First-principles data

When the F-Sn pair (F(i)–Sn(In)) in bixbyite indium sesquioxide in Ia-3 (charge q = 0, host site In (CN 6, d(In–O) = 2.18 Å)) is calculated with r2SCAN meta-GGA, the atoms-in-molecules (AIM) charge of one indium atom 4.3 Å from the defect's center is 1.98 e and the atoms-in-molecules (AIM) charge of one indium atom 5.6 Å from the defect's center is 1.94 e.

When a surface In atom (bonded to 3 O, and to O of the adsorbate; 1.5 Å below the adsorbate-free surface's top heavy atom) beside reacted H2O (split into OH (on Ga and In) and H (on O)) on bare amorphous InGaZnO4 substrate (0.86 nm⁻² coverage) is calculated with r²SCAN on r²SCAN+rVV10 geometries (remark: one small patch, and a learned potential made the glass; other products may be lower), the Q_Bader of In (ground state) is 1.80 e and the In Bader charge (core-hole state, incl. hole charge) is 2.22 e.

We ran r²SCAN on r²SCAN+rVV10 geometries on a surface In atom (bonded to 3 P, and to O of the adsorbate; 0.5 Å below the adsorbate-free surface's top heavy atom) beside intact adsorbed acetylacetone (enol) on clean InP(110) (0.68 nm⁻² coverage) and found that its Q_Bader of In (ground state) is 1.01 e and its In Bader charge (core-hole state, incl. hole charge) is 1.18 e.